Compound, System, Theory, Remark, "Energy of the reversed state relative to the start, with the dopants left in place [meV per formula unit]", Spontaneous polarization (half the charge switched along c) [μC/cm²]
"cation–anion codoped Pca2₁ HfO₂ (Al on 3.12% of cation sites, H on 1.56% of anion sites)", "fully relaxed at zero stress, one Hf₃₁AlO₆₃H special quasirandom structure, uniform switching path that exchanges the polar and spacer layers", r2SCAN+rVV10, not checked against measurements, 18.9, 51.4